DFT results

[the Boltzmann equation for a metal (r2SCAN, scaled by Ziman's formula, with PBEsol's spin-orbit correction)] HfTa3C4 in Pm-3m: phonon contribution to the resistivity at 77 K from Ziman's formula with the r2SCAN functional and any spin-orbit coupling (SOC) correction = 3.50 μΩ-cm